Simulation summary

At the HSE06 ΔSCF on r2SCAN geometries level, an O atom (neighbours Ga at 1.88 Å (which has 4 O), Zn at 1.93 Å (4 O), Zn at 2.08 Å (4 O), Zn at 2.11 Å (4 O); 2.5 Å from the defect) at an O vacancy (charge +2; the missing O was bonded to 1 In, 1 Ga and 2 Zn; nearest metals Zn at 2.1 Å, In at 2.2 Å, Zn at 2.3 Å, Ga at 2.6 Å and Ga at 3.6 Å) in amorphous InGaZnO4 (cooled at 3 K/ps) (remark: not checked against measurements; a learned potential made the glass; includes a lasting rearrangement of the glass; without the cell's charged background, about 0.2 eV higher per unit of positive charge) shows a ΔBE(O 1s) relative to the O mean in the defect-free film of 0.08 eV.